Computed values

| Compound | Theory | Remark | ΔE‡ for passage through the sheet, relative to the landing site [eV] |
|---|---|---|---|
| one Ir atom on free-standing graphene with a six-atom hole (one ring) whose 6 rim atoms are replaced by O | RPBE on r2SCAN+rVV10 geometries | not checked against measurements; a trap on the path costs more to leave; assumes that the spin changes freely | 1.72 |